Computed values

A Ga atom (bonded to 4 O; to 5 O without the defect; 2.45 Å from the defect) at an O vacancy holding two H (charge 0; as two H on metals; the missing O was bonded to 2 Ga and 1 Zn; nearest metals Ga at 1.8 Å, Ga at 2.4 Å, Zn at 2.6 Å, Ga at 3.0 Å and Ga at 3.6 Å) in amorphous In-Ga-Zn-O (In:Ga:Zn = 1:4:1) was studied in r2SCAN (remark: such values missed their lab check; a learned potential made the glass; includes a lasting rearrangement of the glass), where its ⁷¹Ga C_Q equals -25.0 MHz and its asymmetry η_Q of the quadrupole coupling tensor equals 0.66.
Within r2SCAN, a Ga atom (bonded to 4 O; 3.90 Å from the defect) at an O vacancy with one H 3.0 Å away (charge -1; as H on metal; the missing O was bonded to 3 Ga; the metals nearest to the vacant site are Ga at 1.0 Å, Ga at 1.8 Å, Ga at 2.5 Å, Ga at 3.0 Å and Ga at 3.2 Å) in a-Ga₂O₃ (remark: such values missed their lab check; a learned potential made the glass; metals trap two of the electrons; includes a lasting rearrangement of the glass; the sign means little, as η is near 1) is found to have a ⁷¹Ga C_Q of -12.0 MHz and an asymmetry η_Q of the quadrupole coupling tensor of 0.96.
Within r2SCAN with semicore states, a Ga atom (bonded to 4 O at 1.82 to 1.89 Å) in amorphous Ga-Zn-O with Ga:Zn = 1:1 (defect-free, quenched sample 8) (remark: such values missed their lab check; a learned potential made the glass) is found to have a ⁷¹Ga C_Q of 20.3 MHz.
A Ga atom (bonded to 4 O; 3.54 Å from the defect) at an O vacancy with one H 3.7 Å away (charge +1; as H on metal; the missing O was bonded to 3 In and 2 Zn; the metals nearest to the vacant site are Zn at 2.2 Å, In at 2.2 Å, In at 2.3 Å, In at 2.5 Å and Zn at 2.5 Å) in amorphous In-Ga-Zn-O (In:Ga:Zn = 2:1:3) was studied in LAK on r2SCAN geometries (remark: such values missed their lab check; a learned potential made the glass), where its ⁷¹Ga C_Q equals -18.6 MHz.
A Ga atom (bonded to 5 O at 1.90 to 2.03 Å) in amorphous In-Ga-Zn oxide (In:Ga:Zn = 1:2:1) (defect-free, quenched sample 8) was studied in r2SCAN with semicore states (remark: such values missed their lab check; a learned potential made the glass), where its ⁷¹Ga C_Q equals 5.7 MHz.
Within r2SCAN, a Ga atom (bonded to 4 O; 3.97 Å from the defect) (the lower in coupling of 2 such) at an O vacancy with one H 4.2 Å away (charge -1; as H on metal; the missing O was bonded to 4 Zn; the metals nearest to the vacant site are Zn at 1.5 Å, Zn at 1.7 Å, In at 2.1 Å, Zn at 2.7 Å and Zn at 3.3 Å) in amorphous In-Ga-Zn oxide (In:Ga:Zn = 1:1:4) (remark: such values missed their lab check; a learned potential made the glass; it may ionize in a larger cell; metals trap two of the electrons, and in HSE06 such forms are almost never as stable as charge +1) is found to have a ⁷¹Ga C_Q of 8.9 MHz and an asymmetry η_Q of the quadrupole coupling tensor of 0.85.
A Ga atom (bonded to 4 O; 3.67 Å from the defect) at interstitial H (charge -1; as a hydroxyl; nearest metals Ga at 2.4 Å, Ga at 2.5 Å, Ga at 2.5 Å, Ga at 2.7 Å and Ga at 2.9 Å) in amorphous Ga-Zn-O with Ga:Zn = 5:1 was studied in r2SCAN (remark: such values missed their lab check; a learned potential made the glass; metals trap two of the electrons; includes a lasting rearrangement of the glass), where its ⁷¹Ga C_Q equals 12.6 MHz and its asymmetry η_Q of the quadrupole coupling tensor equals 0.74.
A Ga atom (bonded to 4 O; to 5 O without the defect; 2.37 Å from the defect) at an O vacancy (charge 0; the missing O was bonded to 3 Ga; nearest metals Ga at 1.9 Å, Ga at 2.2 Å, Ga at 2.4 Å, Ga at 2.6 Å and Ga at 3.9 Å) in amorphous In-Ga-O with In:Ga = 1:5 was studied in LAK on r2SCAN geometries (remark: such values missed their lab check; a learned potential made the glass), where its ⁷¹Ga C_Q equals 27.0 MHz.
Within r2SCAN, a Ga atom (with a share of the trapped electrons; neighbours O at 1.86, 1.92, 2.01 and 2.35 Å; nearest metal In at 2.76 Å; 3.54 Å from the defect) at an O vacancy holding one H (charge -1; as H on metal; the missing O was bonded to 2 In, 1 Ga and 1 Zn; nearest metals In at 2.1 Å, Zn at 2.1 Å, Ga at 2.3 Å, In at 2.9 Å and Ga at 3.4 Å) in amorphous In-Ga-Zn-O (In:Ga:Zn = 2:3:1) (remark: such values missed their lab check; a learned potential made the glass; it may ionize in a larger cell; metals trap two of the electrons, and in HSE06 such forms are almost never as stable as charge +1) is found to have a ⁷¹Ga C_Q of -9.4 MHz and an asymmetry η_Q of the quadrupole coupling tensor of 0.58.
A Ga atom (bonded to 4 O; 2.70 Å from the defect) at interstitial H (charge -1; as a hydroxyl; nearest metals Ga at 2.3 Å, Zn at 2.6 Å, In at 2.7 Å, Ga at 2.7 Å and Ga at 3.0 Å) in amorphous In-Ga-Zn-O (In:Ga:Zn = 3:2:1) was studied in HSE06 on r2SCAN geometries (remark: such values missed their lab check; a learned potential made the glass; it may ionize in a larger cell; metals trap two of the electrons, and in HSE06 such forms are almost never as stable as charge +1; the sign means little, as η is near 1), where its ⁷¹Ga C_Q equals 14.6 MHz.
Within LAK on r2SCAN geometries, a Ga atom (bonded to 4 O; 3.42 Å from the defect) at interstitial H (charge -1; as H on metal; nearest metals In at 1.8 Å, In at 1.9 Å, Ga at 2.6 Å, Ga at 3.0 Å and Ga at 3.1 Å) in amorphous In-Ga-O with In:Ga = 1:2 (remark: such values missed their lab check; a learned potential made the glass; usually not the lowest form at this charge; includes a lasting rearrangement of the glass) is found to have a ⁷¹Ga C_Q of 19.9 MHz.
A Ga atom (bonded to 4 O at 1.83 to 1.89 Å) in amorphous In-Ga-O with In:Ga = 3:1 (defect-free, quenched sample 8) was studied in r2SCAN with semicore states (remark: such values missed their lab check; a learned potential made the glass), where its ⁷¹Ga C_Q equals 27.1 MHz.
Within HSE06 on r2SCAN geometries, a Ga atom (bonded to 4 O; 2.62 Å from the defect) at interstitial H (charge -1; as a hydroxyl; nearest metals Ga at 2.5 Å, Ga at 2.5 Å, Ga at 2.6 Å, Ga at 3.0 Å and Ga at 3.1 Å) in amorphous Ga-Zn-O with Ga:Zn = 2:1 (remark: such values missed their lab check; a learned potential made the glass; metals trap two of the electrons; includes a lasting rearrangement of the glass) is found to have a ⁷¹Ga C_Q of 13.9 MHz.
Within r2SCAN, a Ga atom (neighbours O at 1.81, 1.84 and 1.85 Å; H at 1.61 Å; nearest metal Zn at 2.95 Å; 1.61 Å from the defect) at an O vacancy holding one H (charge +1; as H on metal; the missing O was bonded to 1 Ga and 3 Zn; nearest metals Zn at 1.9 Å, Ga at 2.0 Å, Zn at 2.0 Å, Zn at 2.4 Å and Zn at 3.1 Å) in amorphous Ga-Zn-O with Ga:Zn = 1:5 (remark: such values missed their lab check; a learned potential made the glass; the sign means little, as η is near 1) is found to have a ⁷¹Ga C_Q of -7.8 MHz and an asymmetry η_Q of the quadrupole coupling tensor of 0.97.
Within r2SCAN, a Ga atom (bonded to 4 O and 1 H; to 4 O without the defect; 1.83 Å from the defect) at an O vacancy holding one H (charge -1; as H on metal; the missing O was bonded to 2 Ga and 1 Zn; nearest metals Ga at 1.4 Å, Zn at 1.9 Å, Ga at 2.3 Å, Ga at 3.0 Å and Zn at 3.4 Å) in a-InGaZnO₄ (remark: such values missed their lab check; a learned potential made the glass; it may ionize in a larger cell; metals trap two of the electrons, and in HSE06 such forms are almost never as stable as charge +1; the sign means little, as η is near 1) is found to have a ⁷¹Ga C_Q of 12.3 MHz and an asymmetry η_Q of the quadrupole coupling tensor of 0.91.
A Ga atom (bonded to 4 O at 1.80 to 1.89 Å) (the 3rd highest in coupling of 3 such) in amorphous In-Ga-Zn-O (In:Ga:Zn = 2:1:2) (defect-free, quenched sample 6) was studied in LAK on r2SCAN geometries (remark: such values missed their lab check; a learned potential made the glass), where its ⁷¹Ga C_Q equals 10.3 MHz.
Within r2SCAN, a Ga atom (bonded to 4 O; to 5 O without the defect; 2.33 Å from the defect) at an O vacancy (charge +2; the missing O was bonded to 2 In and 2 Ga; nearest metals Ga at 2.3 Å, Ga at 2.3 Å, In at 2.4 Å, In at 2.4 Å and In at 3.6 Å) in amorphous In-Ga oxide (In:Ga = 2:1) (remark: such values missed their lab check; a learned potential made the glass) is found to have a ⁷¹Ga C_Q of 19.5 MHz and an asymmetry η_Q of the quadrupole coupling tensor of 0.29.
A Ga atom (bonded to 4 O; 3.61 Å from the defect) at an O vacancy (charge 0; the missing O was bonded to 3 In; nearest metals In at 1.5 Å, In at 2.2 Å, In at 2.6 Å, In at 3.5 Å and Zn at 3.5 Å) in amorphous In-Ga-Zn oxide (In:Ga:Zn = 5:1:6) was studied in LAK on r2SCAN geometries (remark: such values missed their lab check; a learned potential made the glass; includes a lasting rearrangement of the glass), where its ⁷¹Ga C_Q equals 26.4 MHz.
A Ga atom (with a share of the trapped electrons; neighbours O at 1.89, 1.92 and 1.96 Å; nearest metal Zn at 2.56 Å; 1.62 Å from the defect) at an O vacancy (charge 0; the missing O was bonded to 1 Ga and 2 Zn; nearest metals Zn at 1.3 Å, Ga at 1.6 Å, Ga at 2.8 Å, Zn at 2.9 Å and Zn at 3.4 Å) in amorphous In-Ga-Zn-O (In:Ga:Zn = 1:3:6) was studied in HSE06 on r2SCAN geometries (remark: such values missed their lab check; a learned potential made the glass), where its ⁷¹Ga C_Q equals -26.0 MHz and its asymmetry η_Q of the quadrupole coupling tensor equals 0.28.
Within r2SCAN, a Ga atom (bonded to 4 O; 2.88 Å from the defect) at an O vacancy (charge 0; the missing O was bonded to 3 In and 1 Zn; nearest metals In at 1.8 Å, In at 2.1 Å, Zn at 2.4 Å, In at 2.4 Å and Ga at 2.9 Å) in amorphous In-Ga-Zn-O (In:Ga:Zn = 3:1:1) (remark: such values missed their lab check; a learned potential made the glass) is found to have a ⁷¹Ga C_Q of -13.2 MHz and an asymmetry η_Q of the quadrupole coupling tensor of 0.34.
A Ga atom (bonded to 4 O; 3.73 Å from the defect) at interstitial H (charge -1; as H on metal; nearest metals In at 1.8 Å, Ga at 2.3 Å, In at 2.9 Å, In at 2.9 Å and In at 3.7 Å) in amorphous In-Ga-Zn-O (In:Ga:Zn = 10:1:1) was studied in LAK on r2SCAN geometries (remark: such values missed their lab check; a learned potential made the glass; usually not the lowest form at this charge), where its ⁷¹Ga C_Q equals 16.3 MHz.
A Ga atom (bonded to 4 O; 2.97 Å from the defect) at interstitial H (charge -1; as a hydroxyl; nearest metals Ga at 2.4 Å, In at 2.5 Å, Ga at 2.7 Å, Zn at 2.7 Å and In at 2.7 Å) in amorphous In-Ga-Zn-O (In:Ga:Zn = 2:1:1) was studied in HSE06 on r2SCAN geometries (remark: such values missed their lab check; a learned potential made the glass; metals trap two of the electrons, and in HSE06 such forms are almost never as stable as charge +1; includes a lasting rearrangement of the glass), where its ⁷¹Ga C_Q equals -18.4 MHz.
A Ga atom (neighbours O at 1.84, 1.92, 1.95 and 2.09 Å; H at 1.63 Å; nearest metal Ga at 3.02 Å; 1.63 Å from the defect) at an O vacancy holding two H (charge 0; as two H on metals; the missing O was bonded to 2 In and 1 Ga; nearest metals Ga at 1.7 Å, In at 2.2 Å, In at 2.2 Å, In at 3.6 Å and Ga at 3.7 Å) in amorphous In-Ga-O with In:Ga = 1:1 was studied in HSE06 on r2SCAN geometries (remark: such values missed their lab check; a learned potential made the glass), where its ⁷¹Ga C_Q equals -18.7 MHz and its asymmetry η_Q of the quadrupole coupling tensor equals 0.69.
Within r2SCAN with semicore states, a Ga atom (bonded to 4 O at 1.81 to 1.87 Å) in amorphous In-Ga-Zn-O (In:Ga:Zn = 1:1:2) (defect-free, quenched sample 7) (remark: such values missed their lab check; a learned potential made the glass) is found to have a ⁷¹Ga C_Q of 21.1 MHz.
Within HSE06 on r2SCAN geometries, a Ga atom (bonded to 4 O; 2.80 Å from the defect) at interstitial H (charge -1; as a hydroxyl; nearest metals Ga at 2.4 Å, Ga at 2.5 Å, Zn at 2.8 Å, Ga at 2.8 Å and Zn at 3.3 Å) in amorphous Ga-Zn-O with Ga:Zn = 1:2 (remark: such values missed their lab check; a learned potential made the glass; it may ionize in a larger cell; metals trap two of the electrons, and in HSE06 such forms are almost never as stable as charge +1; includes a lasting rearrangement of the glass) is found to have a ⁷¹Ga C_Q of -20.1 MHz.